Simulation summary

Y4SiPTe2 (space group P2/m), neutral P-on-Si antisite, 32-atom cell, from the pure elements / HSE (remark: doubtful: it includes the strain energy of another functional's geometry) / ΔE_f: -1.84 eV
FeZn₂Al₆ (space group P-62m, #189) / LDA / DOS within ~0.4 eV of E_F: 0.429 states/eV per atom
Cd₆TeS₄Se (space group Cm, #8) / HSE06@PBE / calculated bandgap energy: 1.18 eV
Pd₄Cu₅ (space group I4/mmm, #139) / EAM (force field) / bulk modulus K: 145 GPa
Cd₄HgSeTe₄ (space group Cm, #8), (010) slab, 9.1 Å film / r²SCAN / E_surf: 0.23 J/m^2
Co8Si3Ge (space group Pm) / GGA-PBEsol / DOS within ~0.4 eV of E_F: 1.034 states/eV per atom / degree of spin polarisation around E_F: -5.55 % / maximum site-projected spin moment: 0.342 Bohr magnetons / energy of mixing ΔE_mix (reference states: Co₂Si and Co₂Ge, both in space group Pnma): 5.333 meV per atom
SrMnF₅ (space group C2/c, #15), substitutional Br impurity at the F site (site 1 of 3), 1 in 20 / HSE (remark: not the ground state) / calculated highest occupied to lowest unoccupied eigenvalue gap: 2.956 eV / M_tot per cell: 16 Bohr magnetons / maximum site-projected spin moment: 3.442 Bohr magnetons
Zr₂PtPdAl₂ (space group P-6m2, #187), neutral vacant Pt site, 36-atom cell, from the pure elements / r²SCAN / ΔE_f: 3.26 eV